First-principles data

| formula | case | functional | remark | mean length of the stretching bonds [Å] |
|---|---|---|---|---|
| α-cristobalite SiO2(101) with 4.9 single silanols per nm² | band of the Hf-Cl stretch of Cl bonded to Hf (the higher in wavenumber of 2 such; one mode per cell) at the reacting site after the step O-HfCl3* + MeOH → O-HfCl2(OMe)* + HCl (earlier: HfCl4 binds at O-H and loses Cl as HCl), 1.6 nm² cell | rev-vdW-DF2 | the product may have lower forms | 2.348 |